Simulation summary

Task: estimate the r2SCAN+rVV10 result for initially bare Ge(100), with buckled dimers (p(2×2)), after adsorbing 1.6 O per nm² (1.28 nm² cell) (remark: a rebuilt layer, which a real surface needn't reach; from a provisional projection).
Answer: mean ICOHP per O–Ge bond for added O coordinated to 3 Ge and lying more than 0.6 Å below at least one of them -5.05 eV and O–Ge bond order ⟨ICOBI⟩ for added O with 3-fold Ge coordination and at least one bonded Ge more than 0.6 Å above it 0.57